DFT results

[HSE06 on r²SCAN geometries] Sb2Te3, Sb primary knock-on atom (PKA), tetradymite structure, bonded to 6 Te, 140-atom cell at 0 K, at r2SCAN+rVV10's lattice, kicked along [-0.84 1 -0.16 -0.28], 14° from pointing at a bonded neighbour, on a line that passes 0.8 Å from the Te atom 3.1 Å ahead, one trajectory after a recoil of 10.9 eV (remark: not checked against measurements): energy stored in the relaxed damage = 0.97 eV
[r²SCAN molecular dynamics] BN, B primary knock-on atom (PKA), hexagonal BN structure, bonded to 3 N, 192-atom cell at 0 K, at r2SCAN+rVV10's lattice, kicked about 3° off [0001], 88° from pointing at a bonded neighbour, on a line that passes 0.2 Å from the N atom 3.2 Å ahead (remark: not checked against measurements): energy stored in the relaxed damage (after a recoil of 39.1 eV) = 9.33 eV, energy stored in the relaxed damage (after a recoil of 42.8 eV) = 9.33 eV
[r2SCAN meta-GGA] SiO2, O primary knock-on atom (PKA), α-quartz structure, bonded to 2 Si, 180-atom cell at 0 K, kicked about 3° off [10-10], 28° from pointing at a bonded neighbour, on a line that passes 0.8 Å from the Si atom 1.4 Å ahead, one trajectory after a recoil of 35.7 eV (remark: not checked against measurements): energy stored in the relaxed damage = 5.16 eV
[HSE06 on r²SCAN geometries] AlAs (F-43m, cubic), Al primary knock-on atom (PKA), bonded to 4 As, 144-atom cell at 0 K, kicked along [-1 -0.72 0.65], 11° from pointing at a bonded neighbour, on a line that passes 0.5 Å from the As atom 2.4 Å ahead, one trajectory after a recoil of 22.6 eV (remark: not checked against measurements): energy stored in the relaxed damage = 7.66 eV